Calculated properties

Task: estimate the r²SCAN+SOC result for LuScZnIn (I4/mmm) (+3% biaxial strain in the (110) plane).
Answer: density of states within about 0.2 eV of the Fermi level 0.669 states/eV per atom, energy relative to the unstrained cell 10.50 meV/atom and mean in-plane stress, positive in tension 2.606 GPa